According to r2SCAN+rVV10, hydroxylated wurtzite ZnO(0001) (5.6 bridging OH per nm²) with adsorbed BF₃ (molecular adsorbate, areal density 0.92 nm⁻²) (remark: the slab has an unscreened polarization field; a bond of the surface opens) has a distortion energy of the surface on adsorption of 1.42 eV, an adsorbate strain energy (distortion/interaction analysis) of 2.54 eV, an interaction energy between the distorted adsorbate and distorted surface of -6.39 eV, a nonlocal dispersion contribution to the adsorption energy of -0.18 eV, an adsorption ΔZPE of 0.03 eV and a highest harmonic wavenumber of the adsorbate of 1212 cm^-1.
At the rev-vdW-DF2 level, COH/NiAl(100) (Al-terminated) (remark: some starts fell apart, so it may be short-lived) shows a d_min(C–Al), adsorbate C to surface Al of 2.18 Å, a d(C–O) in the adsorbate of 1.42 Å and a d(O–H) in the adsorbate of 0.97 Å.
According to PBEsol, an α-In₂Se₃-structured AlGaSeTe₂ monolayer ordered Te-Al-Se-Ga-Te from its bottom face (relaxed from a polar starting structure with the fourfold-coordinated metal at the bottom and the sixfold-coordinated one on top) (remark: not checked against measurements; the polar form is unstable; another form is lower than the polar one) has an in-plane lattice constant of 4.017 Å, a thickness d (outermost atomic plane to outermost atomic plane) of 6.54 Å, a z of the middle anion minus the mean metal z of 0.389 Å, a 2D electric polarization along the upward surface normal of -8.02 pC/m and a step in the planar-averaged electrostatic potential, upper vacuum minus lower of -0.906 V.
According to HSE06, the Ga_Al–Mg_Al complex in theta-Al₂O₃ (C2/m) (charge +1, spin 1, on the Al site with 4 O at a mean 1.77 Å and the Al site with 6 O at a mean 1.93 Å, about C1 symmetry, nucleus: Ga with 4 O at 1.81 to 1.85 Å, part of the defect, 4.24 Å from the atom with the most spin) (remark: the isotropic part lacks core polarization) has a ⁶⁹Ga principal hyperfine coupling constant (smallest in magnitude) of -1.21 MHz, a ⁶⁹Ga principal hyperfine coupling constant (second largest in magnitude) of -1.60 MHz and a largest-magnitude principal value of the ⁶⁹Ga hyperfine tensor of -1.63 MHz.
At the HSE06 level, the Si_Hf–Si_Hf complex in tetragonal HfSiO₄ (I4₁/amd) (charge +2, spin 1, about C1 symmetry, nucleus: O with 1 Si at 1.59 Å and 1 Hf at 2.08 Å, 3.07 Å from the atom with the most spin) shows a p-orbital spin population in the atom's PAW sphere of 0.026 electrons.
According to r2SCAN-D4/SMD//B3LYP-D4, the aqueous cleavage of the Si-Si bond of SiF3-Si(OH)3 (a cluster model of silicon) by OH⁻ (3 further explicit waters, etchant at 1 mol/L, associative path) (remark: this method missed its lab check) has a relative Gibbs energy of the pre-reactive complex (25 °C, separated reactants as zero) of -38.9 kJ mol⁻¹, a first transition-state Gibbs energy referenced to infinitely separated reactants (silicon–oxygen bond formation and 2 hydrogen transfers, 25 °C) of -28.9 kJ mol⁻¹, a ΔG(INT) vs. separated reactants (adduct, 25 °C) of -75.7 kJ mol⁻¹, a free energy of the second transition state (Si–Si bond breaking with hydrogen transfer) with respect to the isolated reactants at 25 °C of 19.8 kJ mol⁻¹ and a ΔG(separated reactants → product complex) at 25 °C of -209.3 kJ mol⁻¹.
At the r2SCAN+rVV10 level, the ligand transfer F* + SOCl2 → Cl* + SOFCl, which hands Cl to a top Al atom (originally bonded to 5 F) on (011̄2) surface of α-AlF₃ at its pentacoordinate site (in-plane supercell area: 1.92 nm2) (remark: this method missed its lab check on barriers; a higher saddle may lie on the way; a lower path may exist; the barrier may be largely the molecule's release from another site) shows an intrinsic barrier from the adsorbed state of 1.58 eV, a relative energy of the transition state, with the separated reactants as zero of 0.07 eV and an activation energy of the reverse reaction, measured from the adsorbed products of 0.15 eV.
At the DD-PBE0 on HSE06 geometries level, the Cd_Ga–Gaᵢ complex in alpha-GaN (charge +1, spin 1/2, about Cs symmetry, nucleus: N with 4 Ga at 1.94 to 1.95 Å, 5.01 Å from the atom with the most spin, mean of 2 alike) (remark: this charge is never the stable one) shows a ¹⁴N isotropic hyperfine coupling constant of 4.44 MHz, an axial part b of the ¹⁴N hyperfine interaction (A∥ = a_iso + 2b) of 0.42 MHz, a quadrupolar coupling constant C_Q for nitrogen-14 of 0.22 MHz and a spin-up minus spin-down electron count in the atom's Voronoi cell of 0.009 electrons.
At the RPBE//r2SCAN+rVV10 level, the reaction O-GaMe2* + AcOH → O-GaMe(OAc)* + CH4 (co-reactant's ligand exchange; following O-H* + GaMe3 → O-GaMe2* + CH4; the grafted Ga is bonded to one O and one OH of the surface) on α-cristobalite SiO₂(101) surface with 4.9 single silanol groups/nm² (computational cell spanning 1.63 nm^2) (remark: not checked against measurements) shows a reaction energy from separated reactants to separated products of -1.13 eV, an energy of reaction ΔE_r at the most favourable site studied (reactants and products both separated) of -1.27 eV and an energy of reaction with all products still adsorbed, relative to the isolated reactants of -0.65 eV.
According to r2SCAN-D4/SMD//B3LYP-D4, B–O bond scission by HF(aq) in the B(OH)₂-OSi(OH)₃ cluster model of borosilicate glass (2 additional explicit water molecules, 1 M etchant, associative mechanism) (remark: this method missed its lab check; in ωB97M-V/SMD it lies below a neighboring minimum, so is no barrier from that side) has a ΔG(separated reactants → TS2) at 25 °C (H transfer) of 24.3 kJ mol⁻¹.
According to rev-vdW-DF2, the band of the Si-N stretch of NH2 bonded to Si (4 modes per cell) on Si(100)-(2×1), with one NH2 and one H on each dimer, and every NH2 on the same side of the row (1.2 nm² cell) has a harmonic vibrational frequency (intensity-weighted average) of 788 cm^-1.
According to B3LYP-D4/C-PCM, Sn–N bond scission in Sn(OH)₃-NHSn(OH)₃ (oxidized Sn nitride surface cluster) by aqueous H₂O₂ with retention of the O–O bond (microsolvated by 3 extra waters, 1 mol/L etchant, metal binds the entering ligand first) (remark: this method missed its lab check; the metal has fewer neighbors than in many solids, so may react far more easily than its film; the metal may hold too few waters; ωB97M-V's barriers on metals are below measured ones; forms with a further bridge, which can be much lower, were left out) has a Gibbs energy change at 25 °C on going from the structure at the foot of the ωB97M-V barrier to the one at its top of 62.7 kJ mol⁻¹.
According to r2SCAN, Zn diffusion by exchange with a vacancy in cubic NbC (Fm3̄m) (replacing niobium, with a niobium-site vacancy as its partner) (remark: not checked against measurements; activation energies built on it missed their lab check) has a barrier to long-range 3D migration of 4.23 eV and an energy of the highest solute–vacancy exchange transition state above the lowest-energy solute–vacancy pair of 0.66 eV.
According to HISS, the V_Hf–Hᵢ complex in monoclinic HfO₂ (total magnetic moment 1 μB for q = 0 and 0 μB for q = -1) (remark: the host also self-traps holes; from an extrapolated curve; such barriers missed their lab check, and real ones can be far lower) has a classical thermal barrier for hole capture from the 1D configuration-coordinate model, starting charge state -1 of 0.06 eV.
According to LAK on r2SCAN geometries, an O atom (bonded to 2 In and 2 Ga; 3.18 Å from the defect) at interstitial H (charge -1; as a hydroxyl; nearest metals Ga at 2.4 Å, In at 2.4 Å, In at 2.5 Å, In at 2.7 Å and In at 3.5 Å) in amorphous ternary oxide containing indium and gallium in a mole ratio of 3 to 1 (remark: such values missed their lab check; a learned potential made the glass; metals trap two of the electrons, and in HSE06 such forms are almost never as stable as charge +1; includes a lasting rearrangement of the glass) has a NQCC C_Q for ¹⁷O of 2.70 MHz.
At the PBEsol ΔSCF on r2SCAN+rVV10 geometries level, a C atom (in C8H12Pt; bonded to H and 2 C, and to Si of the surface) of reacted Pt(MeCp)Me3 (split into C9H15Pt (on N and Si) and H (on N)) on bare β-Si3N4(0001) (coverage 0.67 per nm²) (remark: not checked against measurements; the surface is metastable, as it has a lower form; other products may be lower) shows a core-level C 1s binding-energy shift (relative to C bonded to H, 2 C and Pt in gaseous Pt(MeCp)Me3, a mean over 2 such atoms) of -0.35 eV.
At the PBEsol level, diffusion of the pair of substitutional Cu and a vacancy on Ta sites along the (0001) twin boundary in WC-type TaN (remark: not checked against measurements; not relaxed in its magnetic state) shows a lowest-direction migration energy relative to bulk of -0.05 eV and a migration barrier in the easiest direction minus the bulk's, plus the segregation energy of -1.42 eV.
According to HSE06, Ni on Mg's site in MgO (Fm-3m) (net spin 2 μB at charge 0 and 1 μB at charge -1) has a (-/0) thermodynamic transition level above the valence band edge of 5.49 eV and a (-/0) thermodynamic transition level below the conduction band edge of 1.05 eV.
According to ωB97M-V//ωB97X-D3(BJ), gaseous Sc(OEt)2 (name: diethoxoscandium) (remark: not checked against measurements) has an adiabatic IP of 5.58 eV.
According to binary-encounter-Bethe (BEB) theory on G0W0 levels//ωB97X-D3(BJ), gaseous SiMe2Et (name: ethyldimethylsilicon) (remark: not checked against measurements) has a total electron-impact ionization cross section at 50 eV of 16.0 Å², a total electron-impact ionization cross section at 70 eV of 16.5 Å², a total electron-impact ionization cross section at 100 eV of 15.7 Å², a total electron-impact ionization cross section at 200 eV of 12.1 Å², a total electron-impact ionization cross section at 500 eV of 6.88 Å² and a total electron-impact ionization cross section at 1000 eV of 4.12 Å².
At the r2SCAN level, a Zn atom (bonded to 5 O; 3.44 Å from the defect) at an O vacancy (charge 0; the missing O was bonded to 1 Ga and 3 Zn; nearest metals Ga at 1.4 Å, Zn at 1.7 Å, Zn at 2.0 Å, Zn at 2.3 Å and Zn at 3.4 Å) in amorphous ternary oxide containing gallium and zinc in a mole ratio of 1 to 5 (remark: not checked against measurements; a learned potential made the glass; with the core hole its sign may differ) shows an initial-state Zn 1s binding energy relative to the average for zinc in the defect-free film of -0.54 eV and an initial-state Zn 1s core-level binding energy shift relative to the same atom in the defect-free structure of -0.09 eV.
At the r2SCAN with semicore states level, an O atom (bonded to 1 In, 1 Ga and 2 Zn at 1.84 to 2.21 Å) in amorphous In-Ga-Zn oxide (In:Ga:Zn = 2:1:2) (defect-free, quenched sample 6) (remark: such values missed their lab check; a learned potential made the glass) shows a NQCC C_Q for ¹⁷O of -2.34 MHz.
At the rev-vdW-DF2 level, the reaction Ru(chd)(CO)* → Ru(chd)* + CO* on Ru/Si-terminated CsCl-type RuSi(110) precovered with 14.4 Si per nm² (0.97 nm² cell, chd: 1,3-cyclohexadiene) (remark: this method missed its lab check on clean surfaces' barriers; the saddle has no imaginary mode on a rigid slab) shows a difference in gas-referenced transition-state energy between the covered and clean surfaces (covered − clean) of 0.47 eV.
According to a mean-field microkinetic model on optB88-vdW//rev-vdW-DF2 (worse than guessing on published processes), thermal ALD Ir on Ir(111), pulse sequence Ir(CH₂CHCH₂)(CO)₃ → CH₃CH₂I → H₂ (doses: 10 Pa for 2 s then 100 Pa for 10 s then 100 Pa for 10 s, with 5 s purges) (remark: this model missed its lab check; the model has no sink for the precursor's carbon, so any that stays limits growth; unlimited, CVD-like growth from an endless supply of gas, with solid C favoured) has a net Ir GPC at 100 °C of 2.9 atoms/nm², a net Ir GPC at 300 °C of 23 atoms/nm² and a net Ir GPC at 400 °C of 1400 atoms/nm².